Calculated properties

Formula; Symmetry; System; Method; Remark; Result
Zr2NbAl9; C2/m; lattice parameters set to Ti2NbAl9 values; SCAN; -; density of states within about 0.4 eV of the Fermi level 0.285 states/eV per atom
RuCoNi2Si8; R3m; at 6 gigapascals; GGA-PBEsol; -; density of states within about 0.4 eV of the Fermi level 0.257 states/eV per atom
W6ZnSiSe6; P-6; at 9 gigapascals; GFN1-xTB (tight binding); -; density of states within about 0.4 eV of the Fermi level 0.264 states/eV per atom
ZrTa2C3; C2/m; -; LDA; -; density of states within about 0.4 eV of the Fermi level 0.291 states/eV per atom
Pb3SnRu2O9; P4/mmm; +1.5% (110) biaxial strain, out-of-plane dimension fixed; GGA-PBE; doubtful: the average over energy may be far from the value at the Fermi level itself, and can even change the other way; "density of states within about 0.4 eV of the Fermi level 0.349 states/eV per atom; spin polarisation near the Fermi level -19.25 %"
Ba3ZrTi2Se9; P4mm; +2.4% biaxial strain parallel to (100); r²SCAN; -; density of states within about 0.4 eV of the Fermi level 0.164 states/eV per atom
TaVN2; P3m1; -; r2SCAN+rVV10; -; density of states within about 0.4 eV of the Fermi level 0.535 states/eV per atom
VZrTi2Si8; Amm2; -; GGA-PBEsol; -; density of states within about 0.4 eV of the Fermi level 0.381 states/eV per atom
ordered W0.75Mo0.25HfSi2; Pm; lattice parameters set to W3Ti4MoSi8 values; LDA; -; density of states within about 0.4 eV of the Fermi level 0.495 states/eV per atom
GaAlNAs; I-4m2; -; r²SCAN; -; density of states within about 0.4 eV of the Fermi level 0.095 states/eV per atom
Ga6SbBi5; Pmm2; +0.8% strain applied along the [100] axis; GGA-PBEsol; -; "density of states within about 0.4 eV of the Fermi level 0.099 states/eV per atom; energy relative to the unstrained cell 0.380 meV/atom; uniaxial stress, positive in tension 0.457 GPa"
Hf2CN; Pm; +2.4% shear strain between [001] and [100]; r²SCAN; -; "density of states within about 0.4 eV of the Fermi level 0.209 states/eV per atom; energy relative to the unstrained cell 4.325 meV/atom; shear stress 4.848 GPa"
Si8Ge3C3Sn2; P3m1; +2% uniaxial strain along [0001], other dimensions held; GGA-PBE; -; "density of states within about 0.4 eV of the Fermi level 0.228 states/eV per atom; energy relative to the unstrained cell 4.551 meV/atom; uniaxial stress, positive in tension 3.627 GPa"
ordered W0.25Mo0.75Te2; Pm; -; optB88-vdW; -; density of states within about 0.4 eV of the Fermi level 0.355 states/eV per atom
TiTa5C6; P-3m1; -; GGA-PBE; -; density of states within about 0.4 eV of the Fermi level 0.307 states/eV per atom
Fe3Co6InAl2; Immm; -1.2% biaxial strain parallel to (001); GGA-PBEsol; -; "density of states within about 0.4 eV of the Fermi level 0.509 states/eV per atom; spin polarisation near the Fermi level -13.59 %; largest spin moment on one atom 2.730 μB; mean in-plane stress, positive in tension -5.129 GPa"
CaTi2S4; Imma; -; LDA; -; "density of states within about 0.4 eV of the Fermi level 0.819 states/eV per atom; largest spin moment on one atom 0.000 μB"
Sn6SiC5; Cm; at 2 GPa; GGA-PBEsol; -; density of states within about 0.4 eV of the Fermi level 0.279 states/eV per atom
HfTi2Nb3N6; C2/m; -; GGA-PBEsol; -; "density of states within about 0.4 eV of the Fermi level 0.420 states/eV per atom; shear modulus (Hill average) 164.3 GPa; Young's modulus (Hill average) 418.1 GPa"
Re4S3Se5; Cm; -; r2SCAN+rVV10; -; density of states within about 0.4 eV of the Fermi level 0.267 states/eV per atom
Co2Pt3Si10; I4/mmm; at 6 gigapascals; LAK; -; density of states within about 0.4 eV of the Fermi level 0.151 states/eV per atom
MoPt2Ni3Si6; P4mm; -; optB88-vdW; -; density of states within about 0.4 eV of the Fermi level 0.351 states/eV per atom
InVO3; Pnma; -; GGA-PBE; -; "density of states within about 0.4 eV of the Fermi level 0.483 states/eV per atom; spin polarisation near the Fermi level 95.10 %; largest spin moment on one atom 1.787 μB"
RuCoPtSi6; P-3m1; P-3m1 ordered phase, 0% dissimilar pairs; GGA-PBEsol; -; "density of states within about 0.4 eV of the Fermi level 0.317 states/eV per atom; energy relative to the P3m1 order 12.24 meV/atom"